Bi₂TiO₅ (bismuth titanium oxide) (#62) / r²SCAN shifted to the HSE06 gap / n (E ∥ a, λ = 589 nm) 2.38 / nb(589 nm) 2.38 / refractive index along the c axis at 589 nm 2.31